Calculated properties

According to DFT (PBEsol), cubic TeZn (+2% isotropic strain within the (001) plane) has a lowest optical phonon frequency at Γ (imaginary shown as negative) of 179.5 cm-1. At the DFT-LDA level, Ag3In in P-3m1 (-2.4% biaxial strain in the (0001) plane) shows a lowest optical phonon frequency at Γ (imaginary shown as negative) of 50.39 cm-1. According to LDA+SOC, Si2GeSn in P3m1 has a lowest optical phonon frequency at Γ (imaginary shown as negative) of 51.26 cm-1. At the MEAM (force field) level, 2H-AlN (uniaxial strain ε = -1% along [0001]) shows a lowest optical phonon frequency at Γ (imaginary shown as negative) of 203.5 cm-1. At the GFN1-xTB (tight binding) level, zinc blende CSi (uniaxial strain ε = -1% along [001]) shows a lowest optical phonon frequency at Γ (imaginary shown as negative) of 690.0 cm-1. At the PET-OMat-S (machine-learned potential) level, gamma-AlTi shows a lowest optical phonon frequency at Γ (imaginary shown as negative) of 266.4 cm-1. At the DFT (PBEsol) level, Al4PAs3 in Cm shows a lowest optical phonon frequency at Γ (imaginary shown as negative) of 70.39 cm-1, an orientationally averaged electronic relative permittivity εr,∞ of 9.245 and a directionally averaged long-wavelength refractive index of 3.041. At the PET-MAD-S 1.6 (machine-learned potential) level, Pb5STe4 in I4/mmm shows a lowest optical phonon frequency at Γ (imaginary shown as negative) of -103.2 cm-1. According to DFT (PBE), In3ScAl2N6 in P31m (-2.4% uniaxial strain along [11-20]) has a lowest optical phonon frequency at Γ (imaginary shown as negative) of 127.1 cm-1. At the PET-OMat-S (machine-learned potential) level, Cl4CoLi2 in Cmmm shows a lowest optical phonon frequency at Γ (imaginary shown as negative) of 101.7 cm-1. At the DFT (PBEsol) level, alpha-GeTe in R3m (-0.8% isotropic strain within the (0001) plane) shows a lowest optical phonon frequency at Γ (imaginary shown as negative) of 83.80 cm-1. According to DFT (PBE), Ti2CO2 in I-4m2 (+3% uniaxial strain along [100]) has a lowest optical phonon frequency at Γ (imaginary shown as negative) of 156.8 cm-1. According to DFT (PBEsol), TaMoN2 in P-3m1 has a lowest optical phonon frequency at Γ (imaginary shown as negative) of 172.5 cm-1. According to GFN1-xTB (tight binding), Al2As4BIn in R3m has a lowest optical phonon frequency at Γ (imaginary shown as negative) of -37.91 cm-1. According to PET-MAD-S 1.6 (machine-learned potential), AlBe3Bi2P in P-6m2 has a lowest optical phonon frequency at Γ (imaginary shown as negative) of -192.6 cm-1. According to MACE-MPA-0+D3(BJ) (machine-learned potential), HfZrO3Se in Pmm2 has a lowest optical phonon frequency at Γ (imaginary shown as negative) of 73.22 cm-1.